Computed values

r²SCAN+rVV10 gives cubic KCl(100)/hexagonal BN(0001) an ideal work of separation (W_sep) of 0.251 J/m^2, a closest atomic contact across the interface of 3.37 Å and an interface dipole of 0.167 eV.
r²SCAN+rVV10 predicts that cubic InAs(110)/cubic GaP(110) has an ideal work of separation (W_sep) of 0.808 J/m^2, a closest atomic contact across the interface of 2.34 Å and an interface dipole of -0.253 eV.
r²SCAN+rVV10 gives B20 PdGa(100)/orthorhombic Ge2ON2(010) (remark: this method failed a lab check: work of separation) an ideal work of separation (W_sep) of 2.00 J/m^2.
r²SCAN+rVV10 gives cubic LaS(100)/tetragonal LaCuOSe(102) (remark: this method failed a lab check: work of separation) an ideal work of separation (W_sep) of 1.10 J/m^2.